Computed values

According to GW (G₀W₀@PBE), rhombohedral Li4PCl (No. 166) has a calculated band gap of 1.88 eV.